First-principles data

When the point defect In_Ta in 6H-Ba4Ta2O9 (P63/m) (1 of 4 replaced) is calculated with BLYP (remark: doubtful: it includes the strain energy of another functional's geometry), the substitution energy E_sub is 9.93 eV.
We ran r2SCAN on the (0001) facet of Rh4NiSi2 (R-3m) (13.1 Å slab) and found that its density of states within about 0.2 eV of the Fermi energy is 0.726 states/eV per atom, its spin polarisation of the electronic states near the Fermi level is -45.30 % and its maximum local spin moment is 0.857 μB.
When the point defect v_Hf (q = 0) in Hf2IrAl3 (R-3m) (24-atom cell, chemical potentials of the pure elements) is calculated with LDA, the defect formation energy is 3.20 eV.
When TaV3Te8 (P-6m2) is calculated with r2SCAN+D3(BJ), the unit-cell edge length a is 3.656 Å and the c-axis lattice parameter is 26.93 Å.